Computed values

At the r2SCAN level, ZrSeS in P-4m2 shows a volume per atom of 25.2 Å^3/atom.

At the r2SCAN+rVV10 level, HgZn6Se7 in R3m shows an effective mass of electrons of 0.10 m_e.

At the SevenNet-l3i5 (machine-learned potential) level, Sc2FeAl4Si2 in I4/mmm shows a volume per atom of 16.7 Å^3/atom.

According to rMS-RPBEl, Zr2Te in Cmcm (+3% biaxial strain in the (010) plane, other dimensions held) has an electronic DOS in a window of about ±0.2 eV centered on the Fermi energy of 0.726 states/eV per atom.